{"compound": "ZnBeSe2", "space_group": "Pmn21", "system": "electrons", "method": "HSE06 + spin-orbit coupling", "S at carrier concentration 1e+18 cm⁻³ and T = 300 K [μV K⁻¹]": -292, "S at carrier concentration 1e+19 cm⁻³ and T = 300 K [μV K⁻¹]": -128, "S at carrier concentration 1e+20 cm⁻³ and T = 300 K [μV K⁻¹]": -118, "S at carrier concentration 1e+21 cm⁻³ and T = 300 K [μV K⁻¹]": -62}
{"compound": "cobalt diphosphide (CoP2)", "space_group": "P21/c", "system": "free carriers (electrons)", "method": "HSE06 + spin-orbit coupling", "S at carrier concentration 1e+18 cm⁻³ and T = 300 K [μV K⁻¹]": -671, "S at carrier concentration 1e+19 cm⁻³ and T = 300 K [μV K⁻¹]": -473, "S at carrier concentration 1e+20 cm⁻³ and T = 300 K [μV K⁻¹]": -282, "S at carrier concentration 1e+21 cm⁻³ and T = 300 K [μV K⁻¹]": -107}
{"compound": "AsS2", "space_group": "P21", "system": "electrons", "method": "r2SCAN + spin-orbit coupling", "S at carrier concentration 1e+18 cm⁻³ and T = 300 K [μV K⁻¹]": -484, "S at carrier concentration 1e+19 cm⁻³ and T = 300 K [μV K⁻¹]": -289, "S at carrier concentration 1e+20 cm⁻³ and T = 300 K [μV K⁻¹]": -124, "S at carrier concentration 1e+21 cm⁻³ and T = 300 K [μV K⁻¹]": -34}
{"compound": "ZnO", "space_group": "R3m", "system": "electrons", "method": "r2SCAN + spin-orbit coupling", "S at carrier concentration 1e+18 cm⁻³ and T = 300 K [μV K⁻¹]": -284, "S at carrier concentration 1e+19 cm⁻³ and T = 300 K [μV K⁻¹]": -115, "S at carrier concentration 1e+20 cm⁻³ and T = 300 K [μV K⁻¹]": -32}
{"compound": "CsPO3", "space_group": "Pnma", "system": "electrons", "method": "r2SCAN + spin-orbit coupling", "S at carrier concentration 1e+18 cm⁻³ and T = 300 K [μV K⁻¹]": -399, "S at carrier concentration 1e+19 cm⁻³ and T = 300 K [μV K⁻¹]": -209, "S at carrier concentration 1e+20 cm⁻³ and T = 300 K [μV K⁻¹]": -66}
{"compound": "Si2Se3S", "space_group": "Cm", "system": "free holes", "method": "HSE06 + spin-orbit coupling", "S at carrier concentration 1e+18 cm⁻³ and T = 300 K [μV K⁻¹]": 616, "S at carrier concentration 1e+19 cm⁻³ and T = 300 K [μV K⁻¹]": 418, "S at carrier concentration 1e+20 cm⁻³ and T = 300 K [μV K⁻¹]": 229, "S at carrier concentration 1e+21 cm⁻³ and T = 300 K [μV K⁻¹]": 72}
{"compound": "LaCuMgSe3", "space_group": "P21/m", "system": "holes", "method": "HSE06 + spin-orbit coupling", "S at carrier concentration 1e+18 cm⁻³ and T = 300 K [μV K⁻¹]": 533, "S at carrier concentration 1e+19 cm⁻³ and T = 300 K [μV K⁻¹]": 338, "S at carrier concentration 1e+20 cm⁻³ and T = 300 K [μV K⁻¹]": 163, "S at carrier concentration 1e+21 cm⁻³ and T = 300 K [μV K⁻¹]": 31}
{"compound": "hafnium(IV) selenite (Hf(SeO3)2)", "space_group": "P21/c", "system": "free holes", "method": "r2SCAN + spin-orbit coupling", "S at carrier concentration 1e+18 cm⁻³ and T = 300 K [μV K⁻¹]": 688, "S at carrier concentration 1e+19 cm⁻³ and T = 300 K [μV K⁻¹]": 491, "S at carrier concentration 1e+20 cm⁻³ and T = 300 K [μV K⁻¹]": 301, "S at carrier concentration 1e+21 cm⁻³ and T = 300 K [μV K⁻¹]": 150}
{"compound": "β-strontium disilicide", "system": "free holes", "method": "r2SCAN + spin-orbit coupling", "remark": "The undoped crystal's own electrons and holes change the coefficient by 10 μV/K or more up to 10²¹ per cm³ at 300 K, up to 10²¹ at 600 K and up to 10²¹ at 900 K, and the second set's often at heavier doping and lower temperature too. Those values, of which some even have their sign reversed, hang on the overlap, and on giving electrons and holes the same relaxation time. r2SCAN can close a real gap. HSE06 gives these bands no gap", "S at carrier concentration 1e+18 cm⁻³ and T = 300 K [μV K⁻¹]": -1, "S at carrier concentration 1e+19 cm⁻³ and T = 300 K [μV K⁻¹]": -1, "S at carrier concentration 1e+20 cm⁻³ and T = 300 K [μV K⁻¹]": -1, "S at carrier concentration 1e+21 cm⁻³ and T = 300 K [μV K⁻¹]": 1}
{"compound": "Ca2ZrO4", "space_group": "Pbam", "system": "holes", "method": "HSE06 + spin-orbit coupling", "S at carrier concentration 1e+18 cm⁻³ and T = 300 K [μV K⁻¹]": 700, "S at carrier concentration 1e+19 cm⁻³ and T = 300 K [μV K⁻¹]": 502, "S at carrier concentration 1e+20 cm⁻³ and T = 300 K [μV K⁻¹]": 306, "S at carrier concentration 1e+21 cm⁻³ and T = 300 K [μV K⁻¹]": 125}
{"compound": "LaSb5O12", "space_group": "R-3m", "system": "free carriers (electrons)", "method": "HSE06 + spin-orbit coupling", "S at carrier concentration 1e+18 cm⁻³ and T = 300 K [μV K⁻¹]": -663, "S at carrier concentration 1e+19 cm⁻³ and T = 300 K [μV K⁻¹]": -465, "S at carrier concentration 1e+20 cm⁻³ and T = 300 K [μV K⁻¹]": -271, "S at carrier concentration 1e+21 cm⁻³ and T = 300 K [μV K⁻¹]": -96}
{"compound": "CaAg2F8", "space_group": "I422", "system": "free carriers (electrons)", "method": "r2SCAN + spin-orbit coupling", "S at carrier concentration 1e+18 cm⁻³ and T = 300 K [μV K⁻¹]": -715, "S at carrier concentration 1e+19 cm⁻³ and T = 300 K [μV K⁻¹]": -517, "S at carrier concentration 1e+20 cm⁻³ and T = 300 K [μV K⁻¹]": -321, "S at carrier concentration 1e+21 cm⁻³ and T = 300 K [μV K⁻¹]": -143}
{"compound": "Sr2ZnWO6", "space_group": "I4/m", "system": "electrons", "method": "HSE06 + spin-orbit coupling", "S at carrier concentration 1e+18 cm⁻³ and T = 300 K [μV K⁻¹]": -689, "S at carrier concentration 1e+19 cm⁻³ and T = 300 K [μV K⁻¹]": -491, "S at carrier concentration 1e+20 cm⁻³ and T = 300 K [μV K⁻¹]": -296, "S at carrier concentration 1e+21 cm⁻³ and T = 300 K [μV K⁻¹]": -130}
{"compound": "Mg3Ga2Se6", "space_group": "R3", "system": "free carriers (electrons)", "method": "HSE06 + spin-orbit coupling", "S at carrier concentration 1e+18 cm⁻³ and T = 300 K [μV K⁻¹]": -314, "S at carrier concentration 1e+19 cm⁻³ and T = 300 K [μV K⁻¹]": -137, "S at carrier concentration 1e+20 cm⁻³ and T = 300 K [μV K⁻¹]": -38}
{"compound": "Mg2Cd3Se5", "space_group": "I-4m2", "system": "electrons", "method": "HSE06 + spin-orbit coupling", "S at carrier concentration 1e+18 cm⁻³ and T = 300 K [μV K⁻¹]": -261, "S at carrier concentration 1e+19 cm⁻³ and T = 300 K [μV K⁻¹]": -98, "S at carrier concentration 1e+20 cm⁻³ and T = 300 K [μV K⁻¹]": -26}
{"compound": "La2O2(O2)", "space_group": "C2/m", "system": "free carriers (electrons)", "method": "HSE06 + spin-orbit coupling", "S at carrier concentration 1e+18 cm⁻³ and T = 300 K [μV K⁻¹]": -522, "S at carrier concentration 1e+19 cm⁻³ and T = 300 K [μV K⁻¹]": -326, "S at carrier concentration 1e+20 cm⁻³ and T = 300 K [μV K⁻¹]": -148, "S at carrier concentration 1e+21 cm⁻³ and T = 300 K [μV K⁻¹]": -49}
{"compound": "rubidium bichromate (Rb2Cr2O7)", "space_group": "C2/c", "system": "free carriers (electrons)", "method": "HSE06 + spin-orbit coupling", "remark": "The electrons are so heavy that they may hop rather than move in bands, which the calculation assumes", "S at carrier concentration 1e+18 cm⁻³ and T = 300 K [μV K⁻¹]": -780, "S at carrier concentration 1e+19 cm⁻³ and T = 300 K [μV K⁻¹]": -582, "S at carrier concentration 1e+20 cm⁻³ and T = 300 K [μV K⁻¹]": -383, "S at carrier concentration 1e+21 cm⁻³ and T = 300 K [μV K⁻¹]": -184}
{"compound": "BaSr3Ca2Mo2O12", "space_group": "R3m", "system": "free holes", "method": "HSE06 + spin-orbit coupling", "S at carrier concentration 1e+18 cm⁻³ and T = 300 K [μV K⁻¹]": 736, "S at carrier concentration 1e+19 cm⁻³ and T = 300 K [μV K⁻¹]": 538, "S at carrier concentration 1e+20 cm⁻³ and T = 300 K [μV K⁻¹]": 342, "S at carrier concentration 1e+21 cm⁻³ and T = 300 K [μV K⁻¹]": 154}
{"compound": "lanarkite-type Pb2O(SeO4)", "system": "free carriers (electrons)", "method": "r2SCAN + spin-orbit coupling", "S at carrier concentration 1e+18 cm⁻³ and T = 300 K [μV K⁻¹]": -488, "S at carrier concentration 1e+19 cm⁻³ and T = 300 K [μV K⁻¹]": -291, "S at carrier concentration 1e+20 cm⁻³ and T = 300 K [μV K⁻¹]": -114, "S at carrier concentration 1e+21 cm⁻³ and T = 300 K [μV K⁻¹]": -28}
{"compound": "In3GaF6", "space_group": "Fmmm", "system": "free holes", "method": "HSE06 + spin-orbit coupling", "S at carrier concentration 1e+18 cm⁻³ and T = 300 K [μV K⁻¹]": 564, "S at carrier concentration 1e+19 cm⁻³ and T = 300 K [μV K⁻¹]": 366, "S at carrier concentration 1e+20 cm⁻³ and T = 300 K [μV K⁻¹]": 170, "S at carrier concentration 1e+21 cm⁻³ and T = 300 K [μV K⁻¹]": 43}
{"compound": "CaGa2SnO6", "space_group": "R-3", "system": "holes", "method": "r2SCAN + spin-orbit coupling", "S at carrier concentration 1e+18 cm⁻³ and T = 300 K [μV K⁻¹]": 831, "S at carrier concentration 1e+19 cm⁻³ and T = 300 K [μV K⁻¹]": 633, "S at carrier concentration 1e+20 cm⁻³ and T = 300 K [μV K⁻¹]": 435, "S at carrier concentration 1e+21 cm⁻³ and T = 300 K [μV K⁻¹]": 240}
{"compound": "Sr2(NO3)(OH)3", "space_group": "P-62m", "system": "free holes", "method": "HSE06 + spin-orbit coupling", "remark": "The holes are so heavy that they may hop rather than move in bands, which the calculation assumes", "S at carrier concentration 1e+18 cm⁻³ and T = 300 K [μV K⁻¹]": 789, "S at carrier concentration 1e+19 cm⁻³ and T = 300 K [μV K⁻¹]": 591, "S at carrier concentration 1e+20 cm⁻³ and T = 300 K [μV K⁻¹]": 393, "S at carrier concentration 1e+21 cm⁻³ and T = 300 K [μV K⁻¹]": 198}
{"compound": "alpha-uranyl dihydroxide", "system": "free holes", "method": "r2SCAN + spin-orbit coupling", "S at carrier concentration 1e+18 cm⁻³ and T = 300 K [μV K⁻¹]": 596, "S at carrier concentration 1e+19 cm⁻³ and T = 300 K [μV K⁻¹]": 399, "S at carrier concentration 1e+20 cm⁻³ and T = 300 K [μV K⁻¹]": 213, "S at carrier concentration 1e+21 cm⁻³ and T = 300 K [μV K⁻¹]": 91}
{"compound": "ZrBeSi", "space_group": "P63/mmc", "system": "free holes", "method": "HSE06 + spin-orbit coupling", "S at carrier concentration 1e+18 cm⁻³ and T = 300 K [μV K⁻¹]": -14, "S at carrier concentration 1e+19 cm⁻³ and T = 300 K [μV K⁻¹]": -14, "S at carrier concentration 1e+20 cm⁻³ and T = 300 K [μV K⁻¹]": -8, "S at carrier concentration 1e+21 cm⁻³ and T = 300 K [μV K⁻¹]": 34}
{"compound": "normal spinel dimagnesium titanate", "system": "free carriers (electrons)", "method": "r2SCAN + spin-orbit coupling", "remark": "The electrons are so heavy that they may hop rather than move in bands, which the calculation assumes", "S at carrier concentration 1e+18 cm⁻³ and T = 300 K [μV K⁻¹]": -862, "S at carrier concentration 1e+19 cm⁻³ and T = 300 K [μV K⁻¹]": -663, "S at carrier concentration 1e+20 cm⁻³ and T = 300 K [μV K⁻¹]": -466, "S at carrier concentration 1e+21 cm⁻³ and T = 300 K [μV K⁻¹]": -273}
{"compound": "Ca3ZnON2", "space_group": "P4/mmm", "system": "electrons", "method": "HSE06 + spin-orbit coupling", "S at carrier concentration 1e+18 cm⁻³ and T = 300 K [μV K⁻¹]": -588, "S at carrier concentration 1e+19 cm⁻³ and T = 300 K [μV K⁻¹]": -391, "S at carrier concentration 1e+20 cm⁻³ and T = 300 K [μV K⁻¹]": -203, "S at carrier concentration 1e+21 cm⁻³ and T = 300 K [μV K⁻¹]": -57}
{"compound": "tetragonal lanthanum oxide fluoride", "system": "free holes", "method": "r2SCAN + spin-orbit coupling", "S at carrier concentration 1e+18 cm⁻³ and T = 300 K [μV K⁻¹]": 764, "S at carrier concentration 1e+19 cm⁻³ and T = 300 K [μV K⁻¹]": 566, "S at carrier concentration 1e+20 cm⁻³ and T = 300 K [μV K⁻¹]": 368, "S at carrier concentration 1e+21 cm⁻³ and T = 300 K [μV K⁻¹]": 180}
{"compound": "Cu3AsSe2S2", "space_group": "C2", "system": "free carriers (electrons)", "method": "r2SCAN + spin-orbit coupling", "remark": "The undoped crystal's own electrons and holes change the coefficient by 10 μV/K or more up to 10²⁰ per cm³ at 300 K, up to 10²¹ at 600 K and up to 10²¹ at 900 K, and the second set's often at heavier doping and lower temperature too. Those values, of which some even have their sign reversed, hang on the overlap, and on giving electrons and holes the same relaxation time. r2SCAN can close a real gap. HSE06 gives these bands a gap of 0.21 eV", "S at carrier concentration 1e+18 cm⁻³ and T = 300 K [μV K⁻¹]": 29, "S at carrier concentration 1e+19 cm⁻³ and T = 300 K [μV K⁻¹]": 28, "S at carrier concentration 1e+20 cm⁻³ and T = 300 K [μV K⁻¹]": 23, "S at carrier concentration 1e+21 cm⁻³ and T = 300 K [μV K⁻¹]": -26}
{"compound": "Tl2PdSe2", "space_group": "Pbam", "system": "free carriers (electrons)", "method": "HSE06 + spin-orbit coupling", "S at carrier concentration 1e+18 cm⁻³ and T = 300 K [μV K⁻¹]": -191, "S at carrier concentration 1e+19 cm⁻³ and T = 300 K [μV K⁻¹]": -270, "S at carrier concentration 1e+20 cm⁻³ and T = 300 K [μV K⁻¹]": -145, "S at carrier concentration 1e+21 cm⁻³ and T = 300 K [μV K⁻¹]": -62}
{"compound": "CaAg2Te2", "space_group": "P-3m1", "system": "free holes", "method": "HSE06 + spin-orbit coupling", "S at carrier concentration 1e+18 cm⁻³ and T = 300 K [μV K⁻¹]": 358, "S at carrier concentration 1e+19 cm⁻³ and T = 300 K [μV K⁻¹]": 186, "S at carrier concentration 1e+20 cm⁻³ and T = 300 K [μV K⁻¹]": 109, "S at carrier concentration 1e+21 cm⁻³ and T = 300 K [μV K⁻¹]": 29}
{"compound": "Ca2Sc2Si2O", "space_group": "I4/mmm", "system": "free carriers (electrons)", "method": "r2SCAN + spin-orbit coupling", "remark": "The undoped crystal's own electrons and holes change the coefficient by 10 μV/K or more up to 10²⁰ per cm³ at 300 K, up to 10²¹ at 600 K and up to 10²¹ at 900 K, and the second set's often at heavier doping and lower temperature too. Those values hang on the overlap, and on giving electrons and holes the same relaxation time. r2SCAN can close a real gap", "S at carrier concentration 1e+18 cm⁻³ and T = 300 K [μV K⁻¹]": -20, "S at carrier concentration 1e+19 cm⁻³ and T = 300 K [μV K⁻¹]": -21, "S at carrier concentration 1e+20 cm⁻³ and T = 300 K [μV K⁻¹]": -24, "S at carrier concentration 1e+21 cm⁻³ and T = 300 K [μV K⁻¹]": -13}
{"compound": "Ba2As6O11", "space_group": "P1", "system": "free carriers (electrons)", "method": "HSE06 + spin-orbit coupling", "S at carrier concentration 1e+18 cm⁻³ and T = 300 K [μV K⁻¹]": -687, "S at carrier concentration 1e+19 cm⁻³ and T = 300 K [μV K⁻¹]": -489, "S at carrier concentration 1e+20 cm⁻³ and T = 300 K [μV K⁻¹]": -290, "S at carrier concentration 1e+21 cm⁻³ and T = 300 K [μV K⁻¹]": -94}